Simulation summary

r2SCAN+DMFT at 600 K with a fixed double counting, paramagnetic, with an assumed rate for phonons gives Co₂₀Al₃B₆ (cobalt aluminum boride) in Fm-3m, no. 225 a ρ_DMFT(600 K) of 89 μΩ·cm. PBEsol+DMFT at 600 K, paramagnetic, with an assumed rate for phonons gives Sr₂LaFe₂O₇ (strontium lanthanum iron oxide) in Cmme, no. 67 a ρ_DMFT(600 K) of 1028 μΩ·cm and a thermoelectric power calculated within DMFT at 600 K of 5.5 μV K⁻¹. r2SCAN+DMFT at 600 K with a fixed double counting, paramagnetic, with an assumed rate for phonons gives intermetallic Fe₇Ni₅ in P4/mmm, no. 123 (double counting: fixed, bands: r2scan, kelvin: 600) a ρ_DMFT(600 K) of 75 μΩ·cm and a paramagnetic DMFT Seebeck coefficient at 600 K of -3 μV K⁻¹. r2SCAN+DMFT at 600 K with a fixed double counting, paramagnetic, with an assumed rate for phonons gives Gd4Co3Ga16 in P4/mmm (remark: with mostly assumed scattering) a ρ_DMFT(600 K) of 88 μΩ·cm and a thermoelectric power calculated within DMFT at 600 K of -16.8 μV K⁻¹.